InP (F$\bar{4}$3m), cadmium replacing indium at the intrinsic stacking fault on the (111) plane, q = -1 by HSE06 on r2SCAN geometries (remark: not checked against measurements) → segregation energy (on the site nearest the fault plane, negative if bound, from the side of the polar fault on which the guest's energy is lower) 0.019 eV, segregation energy (on the lowest site near the fault, negative if bound, from the side of the polar fault on which the guest's energy is lower) -0.001 eV
surface reaction between Al(CH$_3$)$_3$Cl* and WCl$_4$* giving Al(CH$_3$)$_2$Cl* and W(CH$_3$)Cl$_4$* on tungsten (110) by harmonic transition-state theory on r2SCAN+rVV10//rev-vdW-DF2 (remark: the same calculation in rev-vdW-DF2 missed its lab check on barriers; the barrier may be far too high, as the path may not begin at the reactant's lowest pose; the path may not begin at the reactant's pose; only an estimate, as no saddle converged) → log10 of the backward rate constant in s⁻¹ (300 °C, per site at unit coverages) 0.6
Si(OSiH$_3$)F$_2$–OSiH$_3$ + H2O (aqueous Si–O cleavage assisted by NH$_3$, SiO$_2$ cluster model), associative pathway, 3 additional explicit waters, etchant concentration 1 mol/L by LC-ωPBE-D3(BJ)/SMD//B3LYP-D4 (remark: this method missed its lab check) → Gibbs energy barrier at 25 °C (largest rise from the reactants or any minimum reached first) 58.4 kJ/mol, log10 of the Eyring rate per bond in s⁻¹ (25 °C, 1 mol/L of etchant) 2.6
pristine hexagonal La$_2$O$_3$(0001), surface O atom (bonded to 6 La; 2.0 Å below the adsorbate-free surface's top heavy atom) beside the adsorbed product of the step MoO2Cl2 → MoO2Cl* + Cl*, adsorbate coverage of 0.83 per nm² by r2SCAN ΔSCF on r2SCAN+rVV10 geometries (remark: its lab check passed, but had no case like this; the substrate's O line converged slowly; the product may have lower forms) → initial-state part of the O 1s shift (relative to the substrate's own line) -0.13 eV
Si(nPr)Cl3 adsorbed on Si(100)-(2×1), with one H on each dimer atom, coverage 0.85 × 10¹⁴ cm⁻², molecular state by r2SCAN+rVV10 → net Bader charge on the adsorbate -0.01 e, vacuum level shift on adsorption 0.17 eV
ring-C6 adsorbed on Si-terminated CoSi2(111), ring-C6: a ring of bare carbon atoms by RPBE//rev-vdW-DF2 (remark: the same calculation in rev-vdW-DF2 missed its lab check) → formation energy (against CH4(g) and H2(g)) 14.88 eV
InAs (F-43m) with Cd on 3.12% of the In sites (5.6×10²⁰ cm⁻³), periodic array of neutral dopants, at the undoped r2SCAN+rVV10 lattice, no spin-orbit coupling by LAK on r2SCAN geometries (remark: not checked against measurements) → shift of the valence band edge on doping (aligned at the host's cores) 0.074 eV, spectral weight kept by the valence band edge 98 %, share of the valence band edge on Cd 2.1 %, shift of the conduction band edge on doping (aligned at the host's cores) 0.065 eV, spectral weight kept by the conduction band edge 99 %, share of the conduction band edge on Cd 1.1 %
GaN:Y (8.33 cat%), layered hexagonal structure with the layers fixed flat, on a wurtzite-phase (0001) template at +1% epitaxial strain, single quasirandom Ga$_{44}$Y$_4$N$_{48}$ supercell by DFT (PBEsol) (remark: not checked against measurements) → lattice constant a 3.268 Å, lattice constant c 4.989 Å
free pair of neutral gallium and tungsten atoms, energies in the center-of-mass system, collision at zero impact parameter, lowest state found by scalar-relativistic CCSD(T) (remark: not checked against measurements; lacks spin-orbit coupling, which matters here) → distance of closest approach (at 1 eV) 1.969 Å, distance of closest approach (at 3 eV) 1.850 Å, distance of closest approach (at 30 eV) 1.386 Å, distance of closest approach (at 100 eV) 1.116 Å
Al$_2$Cu (I4/mcm), tungsten atom occupying an aluminum lattice site by DFT (PBEsol) (remark: not checked against measurements) → formation energy relative to that of W's most stable site (extreme Cu-rich limit, where a native defect costs no energy) 0.00 eV, formation energy relative to that of W's most stable site (extreme Al-rich limit, where a native defect costs no energy) 0.40 eV, formation energy relative to that of W's most stable site (chemical potentials midway between their two extremes) 0.00 eV
the gas-phase dissociation (CF3CO)2O⁺ → CF3CO2 + CF3CO⁺, parent molecule: trifluoroacetic anhydride by ωB97M-V//ωB97X-D3(BJ) (remark: not checked against measurements) → dissociation energy at 0 K 1.31 eV
ordered Hf$_{0.5}$Zr$_{0.5}$O$_2$ (Pc), lanthanum atom occupying a zirconium lattice site, polar orthorhombic phase, Hf and Zr in alternate (001) planes, charge 0, spin 1/2, about C1 symmetry, nucleus: La with 8 O at 2.30 to 2.94 Å, part of the defect, 2.32 Å from the atom with the most spin by r2SCAN on HSE06 geometries (remark: a lower, rearranged state exists) → net spin on the atom (in its Voronoi cell) 0.033 electrons